silicon (100) surface in the 2×1 reconstruction with one fluorine atom bonded to each dimer atom, surface F atom (bonded to Zr of the adsorbate; 0.5 Å above the adsorbate-free surface's top heavy atom) beside reacted ZrCp(NMe2)3 (split into C9H17FN2Zr (with F from the slab, on F) and C2H6N (on Si)), surface coverage 0.85 nm⁻² by r2SCAN+rVV10 (remark: other products may be lower) -> substrate–adsorbate bond distance d(F–Zr) 2.05 angstrom